ZrTiS2Se2 (P-3m1) / vdW-DF-cx / density of electronic states g(E) within roughly 0.2 eV on either side of the Fermi level: 0.172 states/eV per atom
AlBP2 (P-3m1), at 0.5 GPa / DFT-LDA / density of electronic states g(E) within roughly 0.2 eV on either side of the Fermi level: 0.297 states/eV per atom
Hg3Al (I4/mmm) / revTPSS / density of electronic states g(E) within roughly 0.2 eV on either side of the Fermi level: 0.336 states/eV per atom / average v_F: 12.67 10⁵ m/s
hcp Sc / vdW-DF2 / density of electronic states g(E) within roughly 0.2 eV on either side of the Fermi level: 2.087 states/eV per atom